Compound	System	Method	Remark	Atoms-in-molecules (AIM) charge of the reacting Si atom at the transition state [e]	Atoms-in-molecules (AIM) charge of the reacting H atom at the transition state [e]
amorphous SiO$_{2}$ with 4.1 OH per 100 Å² of surface	reaction PhPO3H2 → C6H6O3P* + H* (by O-H scission, opening one of the surface's Si-O bonds; PhPO3H2 = phenylphosphonic acid), 1.45 nm² cell	r2SCAN+rVV10	one patch of a glass that a learned potential made; the slab has a lower form	3.37	0.65